DFT results

Formula; System; Theory; Result
TS2 (In–N bond cleavage, InN model cluster In(OH)2(H2O)-NHIn(OH)2(H2O), aqueous HF + H3O⁺ etchant); "3 further explicit waters, etchant at 1 mol/L, its parts already together, a path on which the metal first binds the new group; at this point: In-N breaks and H transfer"; ωB97M-V/SMD//B3LYP-D4; "Wiberg bond index of the In–N bond to the leaving group 0.11; net atomic charge of the indium centre from intrinsic atomic orbitals 1.63 e; leaving N atom charge (IAO) -1.01 e"
TS1 structure for attack of HCl on In(OH)F(H2O)-NHIn(OH)2(H2O) (a molecular model of InN) leading to In–N cleavage in water; "3 further explicit waters, etchant at 1 mol/L, its parts already together, a path on which the metal first binds the new group; at this point: In-Cl forms"; ωB97M-V/SMD//B3LYP-D4; "Wiberg bond index of the In–N bond to the leaving group 0.46; net atomic charge of the indium centre from intrinsic atomic orbitals 1.57 e; leaving N atom charge (IAO) -1.01 e; WBI(In–Cl, forming) 0.15"